Computed values

## ordered Ba0.5Ca0.5Te (R-3m), point defect V_Te^{×}, Te-rich
r2SCAN+rVV10 results
formation energy: 4.46 eV

## CaCuMnO4 (Pmc21)
r2SCAN+U results
cell volume per atom: 10.2 Å³/atom